compound  space group  method  average volume per atom [Å^3/atom]
YZr2Al6  P6/mmm  r2SCAN+SOC  18.8